First-principles data

Calculations on the reaction 2 MoOCl4(g) + Si2H6(g) → MoSi2(s) + MoO2Cl2(g) + 3 Cl2(g) + 3 H2(g) with RPBE//rev-vdW-DF2 (remark: this method missed its lab check, putting depositions too far uphill) yield an electronic reaction energy ΔEr of 4.53 eV, a reaction free energy at 200 °C with each gas at 1 bar of 2.22 eV, a reaction free energy at 300 °C with each gas at 1 bar of 1.78 eV and a reaction free energy at 400 °C with each gas at 1 bar of 1.34 eV.